First-principles data

According to BLYP, Cu-site Ir (IrCu) in Cu2Al3 intermetallic (P-3m1) (substitution level 1/12) (remark: doubtful: it includes the strain energy of another functional's geometry) has a substitutional energy of -2.7 eV. According to r2SCAN+SOC, a (101)-oriented Cs2PoCl2Br4 surface (I4/mmm) (12.5-Å-thick slab) (remark: doubtful: it includes the strain energy of another functional's geometry) has an E_surf of 0.1 J/m^2. According to TM, Mg2MoWSe8 (P2) has a computed VBM–CBM gap of 0.0 eV. At the DFT (PBEsol) level, Se-site S (SSe) in palladium selenide (Pd3Se2) (R3) (substitution level 1/14) shows a density of electronic states g(E) within roughly 0.4 eV on either side of the Fermi level of 0.373 states/eV per atom. According to HSE12s, Si-site In (InSi) (4-fold site) in lanthanum gold gallium silicide (La2Au4GaSi3) (C222) (substitution level 1/9) has a density of electronic states g(E) within roughly 0.4 eV on either side of the Fermi level of 0.280 states/eV per atom. At the MACE-MPA-0 (machine-learned potential) level, Mo2Ir5Pt intermetallic (Amm2) shows a V/N of 15 Å³/atom. According to N12, the (10-10) surface of PdRhSe3 (R-3) (7.3 Å film) has a density of electronic states g(E) within roughly 0.2 eV on either side of the Fermi level of 0.594 states/eV per atom. According to DFT (PBEsol), Al-site Pd (PdAl) in Rh2O3(II)-type Al2O3 (substitution level 1/16) has a substitutional energy of 7.6 eV. According to DFT-LDA, tin germanide (SnGe2) (I4_1/amd) has a density of electronic states g(E) within roughly 0.2 eV on either side of the Fermi level of 0.050 states/eV per atom. At the HSE06+D3(BJ) level, ordered Si0.25Ge0.75S2 (I-42m) (remark: doubtful: it includes the strain energy of another functional's geometry) shows a formation energy per atom of -0.6 eV atom⁻¹. According to DFT (PBEsol), O substituting for N (site 2 of 2) in Ta2CN (P-6m2) (25% O) has a density of electronic states g(E) within roughly 0.4 eV on either side of the Fermi level of 0.395 states/eV per atom. At the HSE06 hybrid DFT level, calcium vanadium oxide (CaV2O5) (Pmmn) (remark: doubtful) shows a computed largest energy gap near the Fermi level of 3.382 eV.